* non-crystalline In–Ga–Zn oxide with [In]:[Ga]:[Zn] = 5:1:6, hydroxyl's O at interstitial H (charge -1; with two electrons trapped on metals): LAK on r2SCAN geometries (remark: such values missed their lab check; a learned potential made the glass; most sites may ionize in a larger cell; some sites aren't minima in HSE06; most sites include a lasting rearrangement of the glass; most sites are probably less stable than at charge +1) 31-site mean of the magnitude of C_Q = eQV_zz/h for O-17 5.71 MHz, smallest absolute ¹⁷O NQCC (C_Q) of 31 oxygen sites 3.11 MHz, ¹⁷O NMR quadrupolar coupling magnitude abs(C_Q), highest of 31 sites 7.01 MHz, SD (1σ) of abs(C_Q) for ¹⁷O over 31 sites 1.08 MHz, average absolute ¹⁷O quadrupole coupling constant C_Q for the 6 sites where O is bonded to 2 In and 1 Zn 5.25 MHz, average absolute quadrupolar coupling constant C_Q of O-17, 4 sites bonded to 1 In, 1 Ga and 1 Zn 6.37 MHz
* a-GaZnO (Ga:Zn = 2:1), O atom (of those within 4 Å) whose 1s level changes most at an O vacancy holding one H (charge -1; with two electrons trapped on metals): LAK on r2SCAN geometries (remark: such values missed their lab check; a learned potential made the glass; some sites may ionize in a larger cell; some sites include a lasting rearrangement of the glass) mean ¹⁷O abs(C_Q), 7 sites bonded to 3 Ga 4.95 MHz, average absolute ¹⁷O quadrupole coupling constant C_Q for the 4 sites where O is bonded to 1 Ga and 2 Zn 4.16 MHz
* a-GaZnO (Ga:Zn = 1:2), hydroxyl's O at an O vacancy holding two H (charge +2): r²SCAN (remark: such values missed their lab check; a learned potential made the glass; some sites include a lasting rearrangement of the glass) 7-site mean of the magnitude of C_Q = eQV_zz/h for O-17 5.46 MHz, smallest absolute ¹⁷O NQCC (C_Q) of 7 oxygen sites 4.32 MHz, ¹⁷O NMR quadrupolar coupling magnitude abs(C_Q), highest of 7 sites 6.32 MHz, SD (1σ) of abs(C_Q) for ¹⁷O over 7 sites 0.77 MHz
* a-InZnO (In:Zn = 1:3), hydroxyl's O at an O vacancy holding two H (charge +2): r²SCAN (remark: such values missed their lab check; a learned potential made the glass) 7-site mean of the magnitude of C_Q = eQV_zz/h for O-17 5.42 MHz, smallest absolute ¹⁷O NQCC (C_Q) of 7 oxygen sites 4.10 MHz, ¹⁷O NMR quadrupolar coupling magnitude abs(C_Q), highest of 7 sites 6.38 MHz, SD (1σ) of abs(C_Q) for ¹⁷O over 7 sites 0.86 MHz
* non-crystalline In–Ga–Zn oxide with [In]:[Ga]:[Zn] = 2:1:1, O atom (of those within 4 Å) whose 1s level changes most at an O vacancy holding one H (charge +1): r²SCAN (remark: such values missed their lab check; a learned potential made the glass; some sites include a lasting rearrangement of the glass) 24-site mean of the magnitude of C_Q = eQV_zz/h for O-17 3.02 MHz, smallest absolute ¹⁷O NQCC (C_Q) of 24 oxygen sites 0.62 MHz, ¹⁷O NMR quadrupolar coupling magnitude abs(C_Q), highest of 24 sites 6.12 MHz, SD (1σ) of abs(C_Q) for ¹⁷O over 24 sites 1.36 MHz
* amorphous Ga-Zn oxide (Ga:Zn = 5:1), hydroxyl's O at interstitial H (charge +1): HSE06 on r2SCAN geometries (remark: such values missed their lab check; a learned potential made the glass; some sites include a lasting rearrangement of the glass) 33-site mean of the magnitude of C_Q = eQV_zz/h for O-17 6.59 MHz, smallest absolute ¹⁷O NQCC (C_Q) of 33 oxygen sites 3.57 MHz, ¹⁷O NMR quadrupolar coupling magnitude abs(C_Q), highest of 33 sites 8.41 MHz, SD (1σ) of abs(C_Q) for ¹⁷O over 33 sites 1.09 MHz, mean ¹⁷O abs(C_Q), 24 sites bonded to 2 Ga 6.76 MHz, average absolute ¹⁷O quadrupole coupling constant C_Q for the 3 sites where O is bonded to 2 Ga and 1 Zn 6.55 MHz
* amorphous In-Ga-Zn oxide (In:Ga:Zn = 2:1:3), hydroxyl's O at interstitial H (charge +1): HSE06 on r2SCAN geometries (remark: such values missed their lab check; a learned potential made the glass; some sites include a lasting rearrangement of the glass) average absolute quadrupolar coupling constant C_Q of O-17, 5 sites bonded to 1 In, 1 Ga and 1 Zn 5.49 MHz, average absolute ¹⁷O quadrupole coupling constant C_Q for the 5 sites where O is bonded to 1 In and 2 Zn 4.79 MHz, mean ¹⁷O abs(C_Q), 5 sites bonded to 3 Zn 4.77 MHz
* a-InGaO (In:Ga = 1:1), hydroxyl's O at interstitial H (charge -1; with two electrons trapped on metals): r²SCAN (remark: such values missed their lab check; a learned potential made the glass; some sites may ionize in a larger cell; some sites aren't minima in HSE06; most sites include a lasting rearrangement of the glass; most sites are probably less stable than at charge +1) mean ¹⁷O abs(C_Q), 7 sites bonded to 3 In 4.96 MHz, average absolute ¹⁷O quadrupole coupling constant C_Q for the 7 sites where O is bonded to 1 In and 1 Ga 6.22 MHz
* amorphous form of InGaZnO4, hydroxyl's O at interstitial H (charge -1; with two electrons trapped on metals): LAK on r2SCAN geometries (remark: such values missed their lab check; a learned potential made the glass; some sites may ionize in a larger cell; some sites aren't minima in HSE06; most sites include a lasting rearrangement of the glass; most sites are probably less stable than at charge +1) 64-site mean of the magnitude of C_Q = eQV_zz/h for O-17 5.85 MHz, smallest absolute ¹⁷O NQCC (C_Q) of 64 oxygen sites 4.08 MHz, ¹⁷O NMR quadrupolar coupling magnitude abs(C_Q), highest of 64 sites 7.77 MHz, SD (1σ) of abs(C_Q) for ¹⁷O over 64 sites 0.83 MHz, mean ¹⁷O abs(C_Q), 5 sites bonded to 2 Ga 6.22 MHz
* non-crystalline In–Ga–Zn oxide with [In]:[Ga]:[Zn] = 1:1:2, O atom (of those within 4 Å) whose 1s level changes most at an O vacancy holding one H (charge +1): r²SCAN (remark: such values missed their lab check; a learned potential made the glass; some sites include a lasting rearrangement of the glass) 24-site mean of the magnitude of C_Q = eQV_zz/h for O-17 3.62 MHz, smallest absolute ¹⁷O NQCC (C_Q) of 24 oxygen sites 1.75 MHz, ¹⁷O NMR quadrupolar coupling magnitude abs(C_Q), highest of 24 sites 5.98 MHz, SD (1σ) of abs(C_Q) for ¹⁷O over 24 sites 1.33 MHz, average absolute ¹⁷O quadrupole coupling constant C_Q for the 3 sites where O is bonded to 1 Ga and 2 Zn 4.57 MHz, average absolute ¹⁷O quadrupole coupling constant C_Q for the 3 sites where O is bonded to 1 Ga and 3 Zn 3.07 MHz
* a-InGaO (In:Ga = 1:2), O atom (of those within 4 Å) whose 1s level changes most at an O vacancy (charge +2): HSE06 on r2SCAN geometries (remark: such values missed their lab check; a learned potential made the glass; some sites include a lasting rearrangement of the glass) 37-site mean of the magnitude of C_Q = eQV_zz/h for O-17 5.04 MHz, smallest absolute ¹⁷O NQCC (C_Q) of 37 oxygen sites 0.40 MHz, ¹⁷O NMR quadrupolar coupling magnitude abs(C_Q), highest of 37 sites 7.44 MHz, SD (1σ) of abs(C_Q) for ¹⁷O over 37 sites 1.85 MHz, mean ¹⁷O abs(C_Q), 8 sites bonded to 3 Ga 6.14 MHz, average absolute ¹⁷O quadrupole coupling constant C_Q for the 5 sites where O is bonded to 2 In and 1 Ga 6.16 MHz
* a-InZnO (In:Zn = 1:5), hydroxyl's O at interstitial H (charge -1; with two electrons trapped on metals): r²SCAN (remark: such values missed their lab check; a learned potential made the glass; most sites may ionize in a larger cell; some sites include a lasting rearrangement of the glass; most sites are probably less stable than at charge +1) mean ¹⁷O abs(C_Q), 11 sites bonded to 3 Zn 5.09 MHz
* non-crystalline In–Ga–Zn oxide with [In]:[Ga]:[Zn] = 1:3:6, O atom (of those within 4 Å) whose 1s level changes most at an O vacancy (charge 0): HSE06 on r2SCAN geometries (remark: such values missed their lab check; a learned potential made the glass; some sites may ionize in a larger cell; some sites include a lasting rearrangement of the glass) 33-site mean of the magnitude of C_Q = eQV_zz/h for O-17 3.56 MHz, smallest absolute ¹⁷O NQCC (C_Q) of 33 oxygen sites 1.54 MHz, ¹⁷O NMR quadrupolar coupling magnitude abs(C_Q), highest of 33 sites 5.97 MHz, SD (1σ) of abs(C_Q) for ¹⁷O over 33 sites 1.41 MHz, average absolute ¹⁷O quadrupole coupling constant C_Q for the 3 sites where O is bonded to 1 Ga and 2 Zn 4.94 MHz